Simulation summary

melt-quenched amorphous InGaZnO4 (quench rate 270 K/ps), O atom (bonded to 2 In and 1 Ga; 2.76 Å from the defect) at an O vacancy holding one H (charge -1; as H on metal; the missing O was bonded to 2 In, 1 Ga and 1 Zn; nearest metals In at 1.9 Å, Ga at 1.9 Å, Zn at 2.0 Å, In at 2.7 Å and Ga at 3.6 Å) / LAK on r2SCAN geometries (remark: such values missed their lab check; a learned potential made the glass; it may ionize in a larger cell; metals trap two of the electrons, and in HSE06 such forms are almost never as stable as charge +1) / quadrupole coupling C_Q of ¹⁷O: 6.02 MHz